First-principles data

## RbReF6 [R-3m]
SevenNet-l3i5 (machine-learned potential) results
bulk modulus: 17 GPa

## UPdAs2 [P4/nmm]
r²SCAN results
remark: doubtful
bulk modulus: 108 GPa